Calculated properties

With DFT-r2SCAN, we obtain for LaNi₈P₂₄ in #200 a ρ of 4.62 g/cm3, a formation energy ΔEcp relative to the most competing phases of 63 meV atom⁻¹, a cohesive energy Ec of 4.09 eV/atom and an electronic DOS g(EF) of 0.43 per eV per atom.
Calculations on Ca₃SiO in #221 with DFT-PBEsol yield a ρ of 2.70 g/cm3, a formation energy ΔEcp relative to the most competing phases of -30 meV atom⁻¹ and an electronic DOS g(EF) of 0.01 per eV per atom.
Calculations on CsOs₁₆Si₁₄Sb₂ in #31 with DFT-r2SCAN yield a ρ of 11.81 g/cm3, a formation energy ΔEcp relative to the most competing phases of 151 meV atom⁻¹, a cohesive energy Ec of 6.30 eV/atom and an electronic DOS g(EF) of 0.29 per eV per atom.
Calculations on In4TiSe4S4 in R3m with r2SCAN+rVV10 yield a ρ of 5.15 g/cm3, a formation energy ΔEcp relative to the most competing phases of 48 meV atom⁻¹ and a cohesive energy Ec of 3.82 eV/atom.
With DFT-r2SCAN, we obtain for ruthenium(IV) oxide in #60 a ρ of 7.12 g/cm3, a formation energy ΔEcp relative to the most competing phases of 49 meV atom⁻¹, a cohesive energy Ec of 5.14 eV/atom and an electronic DOS g(EF) of 0.21 per eV per atom. Experiment gives RuO2 (P42/mnm) a cohesive energy of 5.02 eV per atom (heats of formation). Experiment gives RuO2 (tetragonal, P42/mnm) a density of 6970 kg/m³ (298 K).
With DFT-r2SCAN, we obtain for Sc2B3C in P6/mmm a ρ of 3.93 g/cm3, a formation energy ΔEcp relative to the most competing phases of -27 meV atom⁻¹, a cohesive energy Ec of 6.53 eV/atom and an electronic DOS g(EF) of 0.23 per eV per atom.
Calculations on CaY₁₄HfON₁₅ in #123 with r2SCAN+D4 yield a ρ of 6.13 g/cm3, a formation energy ΔEcp relative to the most competing phases of 19 meV atom⁻¹ and an electronic DOS g(EF) of 0.07 per eV per atom.
With DFT-r2SCAN, we obtain for Ba₄Ni₃O₁₀ in #64 a ρ of 6.32 g/cm3, a formation energy ΔEcp relative to the most competing phases of 36 meV atom⁻¹ and a cohesive energy Ec of 4.99 eV/atom.
With DFT-r2SCAN, we obtain for Ni₆OsZn in #225 a ρ of 11.26 g/cm3, a formation energy ΔEcp relative to the most competing phases of 65 meV atom⁻¹, a cohesive energy Ec of 4.69 eV/atom and an electronic DOS g(EF) of 0.90 per eV per atom.
With r2SCAN+rVV10, we obtain for CaZn₄S₅ in #198 a ρ of 3.84 g/cm3 and a cohesive energy Ec of 3.61 eV/atom.
With DFT-r2SCAN, we obtain for Cs₄La₃YSe₈ in #166 a ρ of 4.88 g/cm3, a formation energy ΔEcp relative to the most competing phases of 7 meV atom⁻¹ and a cohesive energy Ec of 4.50 eV/atom.
With DFT-r2SCAN, we obtain for Fe₃Pd in #123 a ρ of 8.88 g/cm3, a formation energy ΔEcp relative to the most competing phases of 22 meV atom⁻¹, a cohesive energy Ec of 4.57 eV/atom and an electronic DOS g(EF) of 0.76 per eV per atom.
Calculations on BiCu₃Al₄O₁₂ in #204 with DFT-r2SCAN yield a ρ of 6.33 g/cm3, a formation energy ΔEcp relative to the most competing phases of 23 meV atom⁻¹ and a cohesive energy Ec of 5.16 eV/atom.
With DFT-r2SCAN, we obtain for Na₂BiSbSe₄ in #10 a ρ of 5.45 g/cm3, a formation energy ΔEcp relative to the most competing phases of 18 meV atom⁻¹ and a cohesive energy Ec of 2.92 eV/atom.
With r2SCAN+rVV10, we obtain for tin thiohypodiphosphate in #162 (spin polarization neglected) a ρ of 3.18 g/cm3 and a cohesive energy Ec of 3.59 eV/atom. Experimentally, Sn2P2S6 (Pc) has a density of 3.56 g/cm³.
With DFT-r2SCAN, we obtain for CeSc₂In₉(BO₃)₁₂ in #143 a ρ of 5.12 g/cm3, a formation energy ΔEcp relative to the most competing phases of 4 meV atom⁻¹ and a cohesive energy Ec of 6.03 eV/atom.
With DFT-r2SCAN, we obtain for Mn₂Co₄AlSb in #141 a ρ of 8.34 g/cm3, a formation energy ΔEcp relative to the most competing phases of -15 meV atom⁻¹, a cohesive energy Ec of 4.22 eV/atom and an electronic DOS g(EF) of 0.30 per eV per atom.
Calculations on LiInO2 in R-3m with DFT-r2SCAN yield a ρ of 5.86 g/cm3, a formation energy ΔEcp relative to the most competing phases of 18 meV atom⁻¹ and a cohesive energy Ec of 4.35 eV/atom.
Calculations on Sr₂₉La₂O₃₂ in #139 with DFT-HSE06 yield a ρ of 5.04 g/cm3 and a formation energy ΔEcp relative to the most competing phases of 19 meV atom⁻¹.
With DFT-r2SCAN, we obtain for Ta₆Al₇ in #166 a ρ of 10.14 g/cm3, a formation energy ΔEcp relative to the most competing phases of 27 meV atom⁻¹, a cohesive energy Ec of 5.91 eV/atom and an electronic DOS g(EF) of 0.65 per eV per atom.
With DFT-r2SCAN, we obtain for SrSc6Hf7N14 in R-3 a ρ of 9.01 g/cm3, a formation energy ΔEcp relative to the most competing phases of 48 meV atom⁻¹, a cohesive energy Ec of 6.90 eV/atom and an electronic DOS g(EF) of 0.21 per eV per atom.
With DFT-r2SCAN, we obtain for Ti₂SnO₅ in #55 a ρ of 4.93 g/cm3, a formation energy ΔEcp relative to the most competing phases of 105 meV atom⁻¹ and a cohesive energy Ec of 6.09 eV/atom.
Calculations on Sc₃RhS₆ in #146 with r2SCAN+rVV10 yield a ρ of 3.63 g/cm3, a formation energy ΔEcp relative to the most competing phases of 109 meV atom⁻¹ and a cohesive energy Ec of 5.41 eV/atom.
Calculations on antimony(III) oxide in #14 (spin polarization neglected) with r2SCAN+rVV10 yield a ρ of 5.59 g/cm3 and a cohesive energy Ec of 4.22 eV/atom. Experiment gives Sb2O3 (phase not stated) a density of 5.5 g/cm³ and a cohesive energy of 4.0547 eV per atom (0 K).
With r2SCAN+U, we obtain for NiHfTi₁₂O₂₈ in #12 a ρ of 4.75 g/cm3 and a formation energy ΔEcp relative to the most competing phases of 46 meV atom⁻¹.
Calculations on BaCu2Si in P63/mmc with DFT-r2SCAN yield a ρ of 5.72 g/cm3, a formation energy ΔEcp relative to the most competing phases of -23 meV atom⁻¹, a cohesive energy Ec of 3.92 eV/atom and an electronic DOS g(EF) of 0.38 per eV per atom.
With DFT-r2SCAN, we obtain for Co2Ni2Pt5 in C2/m a ρ of 16.45 g/cm3, a formation energy ΔEcp relative to the most competing phases of 36 meV atom⁻¹, a cohesive energy Ec of 5.35 eV/atom and an electronic DOS g(EF) of 0.78 per eV per atom.
With DFT-r2SCAN, we obtain for AuInGa₂As₂Te₂ in #115 a ρ of 6.39 g/cm3, a formation energy ΔEcp relative to the most competing phases of 80 meV atom⁻¹, a cohesive energy Ec of 3.04 eV/atom and an electronic DOS g(EF) of 0.01 per eV per atom.
Calculations on SrLaInSeS₃ in #26 with r2SCAN+rVV10 yield a ρ of 4.94 g/cm3, a formation energy ΔEcp relative to the most competing phases of 27 meV atom⁻¹ and a cohesive energy Ec of 4.84 eV/atom.
Calculations on Ta₄Rh₉Pt₇ in #6 with DFT-r2SCAN yield a ρ of 16.77 g/cm3, a formation energy ΔEcp relative to the most competing phases of 122 meV atom⁻¹, a cohesive energy Ec of 6.51 eV/atom and an electronic DOS g(EF) of 1.03 per eV per atom.
Calculations on K₃MoO₅ in #129 with r2SCAN+U yield a ρ of 2.67 g/cm3 and a formation energy ΔEcp relative to the most competing phases of 87 meV atom⁻¹.
Calculations on arsenopyrite-type OsAsS with DFT-r2SCAN yield a ρ of 10.03 g/cm3, a formation energy ΔEcp relative to the most competing phases of -50 meV atom⁻¹ and a cohesive energy Ec of 5.09 eV/atom. In experiments on it, the density is 10.07 g/cm³ (arsenopyrite type, 298 K, X-ray density).